N-type carriers in Ga4Sb3As in P-43m, no. 215 was studied in r2SCAN with spin–orbit coupling (remark: The undoped crystal's own electrons and holes change the coefficient by 10 μV/K or more up to 10¹⁹ per cm³ at 300 K, up to 10¹⁹ at 600 K and up to 10¹⁹ at 900 K, and the second set's often at heavier doping and lower temperature too. Those values hang on the overlap, and on giving electrons and holes the same relaxation time. r2SCAN can close a real gap. HSE06 gives these bands a gap of 0.27 eV), where its S at carrier concentration 1e+18 cm⁻³ and T = 600 K equals -13 μV/K, its S at carrier concentration 1e+19 cm⁻³ and T = 600 K equals -61 μV/K and its S at carrier concentration 1e+20 cm⁻³ and T = 600 K equals -61 μV/K.

Within DFT-r2SCAN, AgAlGeS4 in I-4 (at 600 K) is found to have a frequency at 50% cumulative lattice thermal conductivity for 100 nm grains of 38 cm^-1 and a frequency at 90% cumulative lattice thermal conductivity for 100 nm grains of 117 cm^-1.